Computed values

As4In5Sb (space group #139); DFT (PBEsol); mean atomic volume 24 Å³ per atom